DFT results

orthorhombic Zn<sub>3</sub>BeO<sub>4</sub> (Pmn2<sub>1</sub>, orthorhombic)
functional: HSE06
formation energy: -1.84 eV atom⁻¹

GaAl4Sb5 (R3m), (11-20) surface
functional: r2SCAN
surface energy σ: 0.63 J/m²

orthorhombic PtSi (Pnma)
functional: r2SCAN
density ρ: 12.29 g/cm3
formation energy with respect to competing phases: -32 meV/atom
cohesive energy (E<sub>coh</sub>): 5.85 eV atom⁻¹
density of states at the Fermi level: 0.23 per eV per atom
measured: density = 12.4 g/cm³ (300 K)

Mg3Rh2Cd3 (R3m), (10-11) surface
functional: r2SCAN
surface energy σ: 1.02 J/m²

cubic RuIr<sub>7</sub>(111) slab (Fm-3m, cubic)
functional: r2SCAN
adsorption energy of H<sub>2</sub>O calculated with the r²SCAN functional: -0.68 eV
adsorption energy of NH<sub>3</sub> calculated with the r²SCAN functional: -1.28 eV
r²SCAN relative adsorption energy ΔΔE_ads(H<sub>2</sub>O − NH<sub>3</sub>): 0.601 eV

tetragonal CuHg<sub>2</sub>AlSe<sub>4</sub>(102) slab (I-4, tetragonal)
functional: r2SCAN+rVV10
remark: may be polar
surface energy σ: 0.57 J/m²

monoclinic NaLiNi<sub>2</sub>I<sub>2</sub>O<sub>12</sub> (P2, monoclinic)
functional: r2SCAN+U+rVV10
volume per atom: 11.3 Å3/atom

monoclinic AgSn<sub>11</sub>O<sub>24</sub> (P2/m, monoclinic)
functional: r2SCAN
magnetization M: 0.00 Bohr magnetons per atom